First-principles data

[DFT-r2SCAN] 2H-MoS2 in P63/mmc, C on S's site next to C on S's site, 2H polytype, at the measured lattice, charge 0, atom: C with 1 C at 1.72 Å and 3 Mo at 2.02 to 2.03 Å, part of the defect: ground-state Bader charge of C = -0.79 e
[DFT-HSE06] zinc-blende AlAs in F-43m, Pb on Al's site (remark: spin-orbit coupling matters here, and is left out; a lower state may be missing; this method missed its lab check): transition level ε(+1/0) measured from the VBM = 1.60 eV, transition level ε(+1/0) measured down from the CBM = 0.49 eV, transition level ε(0/-1) measured from the VBM = 1.95 eV, transition level ε(0/-1) measured down from the CBM = 0.14 eV